With r2SCAN on r2SCAN+rVV10 geometries, we obtain for a surface W atom (bonded to H and 10 W; level with the adsorbate-free surface's top heavy atom; one of 2 alike) beside reacted PhSH (split into C6H5S (on W) and H (on W)) on clean (110) surface of tungsten (adsorbed at a surface density of 0.88 × 10¹⁴ per cm²) (remark: other products may be lower) a Bader charge on W in the ground state of 0.14 e, a net Bader charge of the core-ionized tungsten atom, core-hole charge included of -0.45 e and a range of initial-state W 4f7/2 core-level shifts among like atoms (max − min) of 0.11 eV.